Compound, Symmetry, Case, Theory, Remark, Result
Ti2CO, R-3m, -, DFT (PBEsol), -, DOS near EF (about ±0.4 eV) 0.399 states/eV per atom
Fe2GeSi, P-6m2, -, DFT (r2SCAN), -, DOS near EF (about ±0.4 eV) 0.597 states/eV per atom; degree of spin polarisation around EF -9.93 %; largest local spin magnetic moment μ_spin 1.924 μB
Pt8Ti, I4/mmm, "neutral platinum monovacancy (V_Pt) (next to 10 Pt and 2 Ti), calculated in a cell of 27 atoms", DFT (r2SCAN), -, DOS near EF (about ±0.4 eV) 0.764 states/eV per atom
MoHfN2, P-6m2, -, SCAN, -, DOS near EF (about ±0.4 eV) 0.502 states/eV per atom
MoMg2N2Cl, P-6m2, "bismuth-for-molybdenum substitution (Bi_Mo), 1 of 4 replaced", optB88-vdW, -, DOS near EF (about ±0.4 eV) 0.217 states/eV per atom
BiHgCa, F-43m, "neutral hydrogen interstitial defect (H_i), calculated in a cell of 24 atoms", DFT (PBE), -, DOS near EF (about ±0.4 eV) 0.489 states/eV per atom
Al2CaSi2, P-3m1, "gallium-for-aluminum substitution (Ga_Al), dopant: Ga, 25%", DFT (r2SCAN), -, DOS near EF (about ±0.4 eV) 0.112 states/eV per atom
HfPtSe2Te2, P3m1, "neutral Hf vacancy, 24-atom cell", DFT (LDA), -, DOS near EF (about ±0.4 eV) 0.353 states/eV per atom
TaScN2, P6_3/mmc, -, DFT (PBE), -, DOS near EF (about ±0.4 eV) 0.039 states/eV per atom
PtLiF6, R-3, "antimony-for-platinum substitution (Sb_Pt), 1 of 4 replaced", PW91, doubtful, DOS near EF (about ±0.4 eV) 0.471 states/eV per atom
B2 AuMg, Pm-3m, -, DFT (r2SCAN), -, DOS near EF (about ±0.4 eV) 0.265 states/eV per atom
In2PAs, R-3m, -, DFT (PBE), -, DOS near EF (about ±0.4 eV) 0.488 states/eV per atom
ReHfSi, P-62m, "gallium-for-silicon substitution (Ga_Si) (9-fold site), dopant: Ga, 16.7%", BLYP, -, DOS near EF (about ±0.4 eV) 0.397 states/eV per atom
Pt2S2SeTe, Pm, "arsenic-for-tellurium substitution (As_Te), dopant: As, 12.5%", PBE+D3(BJ), -, DOS near EF (about ±0.4 eV) 0.232 states/eV per atom
In2Cu3Li, P-3m1, "silver-for-copper substitution (Ag_Cu) (site 1 of 4), dopant: Ag, 16.7%", DFT (PBEsol), -, DOS near EF (about ±0.4 eV) 0.382 states/eV per atom
GeSi9C2, P3m1, "As substituting for Si (site 2 of 9), 11.1% As", DFT (PBE), -, DOS near EF (about ±0.4 eV) 0.217 states/eV per atom
NbMo, Cmm2, "neutral Nb vacancy (site 3 of 3), 24-atom cell", DFT (r2SCAN), -, DOS near EF (about ±0.4 eV) 0.783 states/eV per atom
NbSe2, -, nanosheet, optB88-vdW, doubtful, DOS near EF (about ±0.4 eV) 0.701 states/eV per atom
SnBiPt2, P-6m2, -, DFT (PBE), -, DOS near EF (about ±0.4 eV) 0.454 states/eV per atom
Si4GeC3, P1, -, DFT (PBEsol), -, DOS near EF (about ±0.4 eV) 0.139 states/eV per atom
Cu3Au-type Ni3Mn, -, "neutral carbon interstitial defect (C_i), calculated in a cell of 32 atoms", DFT (PBEsol), doubtful, DOS near EF (about ±0.4 eV) 0.893 states/eV per atom; degree of spin polarisation around EF 8.63 %
Cu2Li3O4, C2/m, -, DFT (PBE), -, DOS near EF (about ±0.4 eV) 0.282 states/eV per atom; largest local spin magnetic moment μ_spin 0.277 μB
PdNi, P4mm, "silver-for-palladium substitution (Ag_Pd) (site 2 of 3), dopant: Ag, 16.7%", DFT (PBEsol), -, DOS near EF (about ±0.4 eV) 1.382 states/eV per atom; total spin magnetic moment of the cell 5.201 μB; largest local spin magnetic moment μ_spin 0.720 μB
IrScAs, P-62m, "sulfur-for-arsenic substitution (S_As) (next to 6 Ir and 3 Sc), dopant: S, 11.1%", vdW-DF-cx, -, DOS near EF (about ±0.4 eV) 0.419 states/eV per atom
Rh3Al, P63/mmc, "neutral Rh vacancy, 24-atom cell", DFT (r2SCAN), -, DOS near EF (about ±0.4 eV) 0.903 states/eV per atom
TaN, P6_3/mmc, -, DFT (PBE), -, DOS near EF (about ±0.4 eV) 0.159 states/eV per atom
antifluorite Be2B, Fm-3m, "neutral N interstitial, 48-atom cell", MS2, -, DOS near EF (about ±0.4 eV) 0.218 states/eV per atom
Hf3Zr2N5, Immm, "C substituting for N (site 3 of 3), 10% C", DFT (r2SCAN), -, DOS near EF (about ±0.4 eV) 0.286 states/eV per atom
Ta2NbCN2, P1, "neutral C vacancy, 36-atom cell", DFT (PBE), -, DOS near EF (about ±0.4 eV) 0.204 states/eV per atom
NbMo3Se8, Pmm2, "Te substituting for Se (site 3 of 4), 1 in 16", rev-vdW-DF2, doubtful, DOS near EF (about ±0.4 eV) 0.294 states/eV per atom
Hf2ZrCN2, I4/mmm, "neutral C vacancy, 30-atom cell", DFT (PBE), -, DOS near EF (about ±0.4 eV) 0.296 states/eV per atom
KTiPBr2, P-6m2, -, DFT (r2SCAN), -, DOS near EF (about ±0.4 eV) 0.262 states/eV per atom